Calculated properties

Calculations on chalcopyrite AgGaSe₂(102) surface (top layer Se, then Ag₂Ga₂Se₂, from the bulk band edges) with HSE06 yield an electron affinity of 4.63 eV.